Calculated properties

Calculations on a nanosheet of GeSc₂Te₄ with PBEsol yield an electron affinity of 4.6 eV.
With PBEsol, we obtain for Li2NF [P-6m2] a near-Fermi-level density of states (DOS, window half-width ≈ 0.2 eV) of 0.106 states/eV per atom.
With PBEsol+D3, we obtain for GaIn₂P₃ [Imm2, #44] (+1.6% strain along [010], no Poisson relaxation) an electron effective mass of 0.07 mₑ.
With PET-OMat-S (machine-learned potential), we obtain for PtPdFeMn [Pmm2, #25] (remark: not the ground state; without LO-TO splitting) a highest optical phonon frequency at Γ of 225 cm⁻¹.
Calculations on PtHfZrSe₆ [R3, #146] with rev-vdW-DF2 yield a V/N of 24 Å³/atom.
Calculations on AgIn5S8 [F-43m] with PBEsol yield a lattice constant a of 10.81 angstrom, a density ρ of 4.930 g/cm3 and a mean NN distance of 2.512 angstrom. Experimentally, Ag0.5In2.5S4 (alloy, spinel, Fd-3m) has a density of 4.92 g/cm³ (X-ray density).
With r2SCAN, we obtain for Cu₂LiNaSe₂ [Immm, #71] a ΔEf of -0.6 eV atom⁻¹.
With SevenNet-l3i5 (machine-learned potential), we obtain for ThTi2O6 [C2/m] (+1% uniaxial strain along [001]) a lowest q = 0 optical phonon frequency ν_opt (minus sign if imaginary) of 99.94 cm⁻¹.